Simulation summary

tetragonal Fe2NiZnN (P4/mmm), neutral missing Ni atom (v_Ni), 30-atom simulation cell; r2SCAN; D(E) averaged from about 0.4 eV below to about 0.4 eV above EF 0.525 states/eV per atom; spin polarization near EF -55.76 %; total spin magnetic moment of the cell 30.33 μ_B; maximum local spin moment 2.517 μ_B
tetragonal BaMg6Ag2 (P4/mmm), neutral antisite Mg on the Ag sublattice (Mg_Ag), 36-atom simulation cell; r2SCAN; D(E) averaged from about 0.4 eV below to about 0.4 eV above EF 0.479 states/eV per atom
tetragonal Ti2NbAl9 (I4/mmm); r2SCAN+SOC; D(E) averaged from about 0.4 eV below to about 0.4 eV above EF 0.334 states/eV per atom
hexagonal Sc10Ge3Te3 (P-62m), neutral antisite Ge on the Te sublattice (Ge_Te), 32-atom simulation cell; PBEsol; D(E) averaged from about 0.4 eV below to about 0.4 eV above EF 0.796 states/eV per atom
rhombohedral BaCaCuAl (R3m), neutral missing Cu atom (v_Cu), 28-atom simulation cell; HSE06; D(E) averaged from about 0.4 eV below to about 0.4 eV above EF 0.772 states/eV per atom
monoclinic Ti7MoCN3 (Cm), neutral Mo self-interstitial (Mo_i), 36-atom simulation cell; HSE06; D(E) averaged from about 0.4 eV below to about 0.4 eV above EF 0.339 states/eV per atom
tetragonal Y2NiN2 (I4/mmm), Mn atom occupying a Ni lattice site (Mn_Ni), substitution level 1/5; HSE06; D(E) averaged from about 0.4 eV below to about 0.4 eV above EF 0.132 states/eV per atom; spin polarization near EF -43.20 %; total spin magnetic moment of the cell 3.321 μ_B; maximum local spin moment 3.514 μ_B
TiTaWMo (F-43m), Mn substituting for Mo, 1 in 8; r2SCAN; D(E) averaged from about 0.4 eV below to about 0.4 eV above EF 1.126 states/eV per atom
tetragonal Hf3Zn2In (P4/mmm); PBEsol; D(E) averaged from about 0.4 eV below to about 0.4 eV above EF 0.761 states/eV per atom; G_VRH 53.05 GPa; E_VRH 138.0 GPa; elastic constant C11 165.6 GPa; elastic constant C12 92.26 GPa; elastic constant C13 89.95 GPa
monoclinic Au2AgTe4 (C2/c), neutral Au self-interstitial (Au_i), 28-atom simulation cell; TM; D(E) averaged from about 0.4 eV below to about 0.4 eV above EF 0.400 states/eV per atom
Sr2RuCoSi2 (P-4m2); PBEsol; D(E) averaged from about 0.4 eV below to about 0.4 eV above EF 0.586 states/eV per atom; G_VRH 29.79 GPa; E_VRH 69.40 GPa; elastic constant C11 136.4 GPa; elastic constant C12 35.87 GPa; elastic constant C13 17.00 GPa
monoclinic YCu6Ga6 (C2/m), neutral missing Cu atom (v_Cu) (site 2 of 2), 26-atom simulation cell; HISS; D(E) averaged from about 0.4 eV below to about 0.4 eV above EF 0.215 states/eV per atom
δ-Pd2Al3, Rh atom occupying an Al lattice site (Rh_Al) (6-fold site), substitution level 1/27; PBEsol; D(E) averaged from about 0.4 eV below to about 0.4 eV above EF 0.333 states/eV per atom
hexagonal Mn5Ir (P-62m), Ni atom occupying a Mn lattice site (Ni_Mn) (next to 2 Ir and 10 Mn), substitution level 1/30; PBEsol; D(E) averaged from about 0.4 eV below to about 0.4 eV above EF 1.199 states/eV per atom
tetragonal NbRuPt2 (P4/mmm), Cu atom occupying a Pt lattice site (Cu_Pt), doped with 12.5% copper; r2SCAN+SOC; D(E) averaged from about 0.4 eV below to about 0.4 eV above EF 0.497 states/eV per atom
tetragonal Co3Pt2Ni3 (P-4m2), neutral antisite Pt on the Co sublattice (Pt_Co) (next to 2 Co, 6 Ni and 4 Pt), 32-atom simulation cell; PBEsol; D(E) averaged from about 0.4 eV below to about 0.4 eV above EF 1.227 states/eV per atom; spin polarization near EF -50.32 %; total spin magnetic moment of the cell 30.39 μ_B; maximum local spin moment 1.835 μ_B
trigonal ZrSn3S5Te3 (P3m1); r2SCAN+D3(BJ); D(E) averaged from about 0.4 eV below to about 0.4 eV above EF 0.218 states/eV per atom
cubic tantalum (Im-3m); SCAN; D(E) averaged from about 0.4 eV below to about 0.4 eV above EF 1.306 states/eV per atom
Pd3S (Cmcm), P substituting for S, 25% P; r2SCAN+SOC; D(E) averaged from about 0.4 eV below to about 0.4 eV above EF 0.537 states/eV per atom
orthorhombic TiNbW2N4 (Amm2), O atom occupying a N lattice site (O_N) (next to 2 Nb, 1 Ti and 3 W), substitution level 1/12; HSE06; D(E) averaged from about 0.4 eV below to about 0.4 eV above EF 0.296 states/eV per atom
TaNb2WS8 (Pmm2), P substituting for S (next to 1 Nb and 2 Ta), 1 in 16; GAM; D(E) averaged from about 0.4 eV below to about 0.4 eV above EF 0.538 states/eV per atom
hexagonal Sc3Ru2IrAl3 (P-62m), neutral missing Sc atom (v_Sc), 27-atom simulation cell; LDA; D(E) averaged from about 0.4 eV below to about 0.4 eV above EF 0.594 states/eV per atom
hexagonal HfZrN2 (P-6m2), Ta atom occupying a Hf lattice site (Ta_Hf), doped with 25% tantalum; HSE06; D(E) averaged from about 0.4 eV below to about 0.4 eV above EF 0.224 states/eV per atom
hexagonal CaLaPt4Sn2 (P-6m2), In atom occupying a Sn lattice site (In_Sn), substitution level 1/8; HSE06; D(E) averaged from about 0.4 eV below to about 0.4 eV above EF 0.413 states/eV per atom